Computed values

CdMg2Se2Te [Cmc21]; PET-OMAD-S+D3(BJ) (machine-learned potential); shear modulus (Hill average): 12.35 GPa; Young's modulus (Hill average): 34.04 GPa; Poisson's ratio (Hill average): 0.378; longitudinal speed of sound in a polycrystal: 3.760 km/s; transverse speed of sound in a polycrystal: 1.667 km/s; elastic Debye temperature: 184.9 K
SrCaMgAsP [Cmc2_1, #36]; GGA-PBEsol (remark: doubtful); static permittivity: 17.6